Calculated properties

Crystal & Functional & Remark & Average Born dynamical charge of aluminum [e] & Average Born dynamical charge of hafnium [e] & Average Born dynamical charge of oxygen [e] \\
\hline
Al–Hf–O glass (37.6 at.% Al, 2 at.% Hf and 60.4 at.% O) & r²SCAN+rVV10 & a learned potential made the glass & 2.79 & 4.38 & -1.88 \\